| formula | system | theory | remark | energy relative to the average O site (charge +1) [eV] |
|---|---|---|---|---|
| a-InGaZnO$_4$ (cooled at 270 K/ps) with interstitial H | mean of O bonded to 2 In and 2 Zn | DFT-r2SCAN | a learned potential made the glass; not checked against measurements | -0.12 |